Simulation summary

1. Cu1 Ni1 Zr4 (space group I422): GGA-PBEsol (remark: without LO-TO splitting) highest zone-center phonon frequency 236 cm-1